Q: What does MACE-MPA-0 (machine-learned potential) give for neutral antisite Zn on the Cd sublattice (Zn_Cd) (site 1 of 2) in MgCd₂Zn₃Se₆ (magnesium cadmium zinc selenide) in Cm (36-atom supercell, referenced to the pure elements)?
A: The formation energy is -0.19 eV.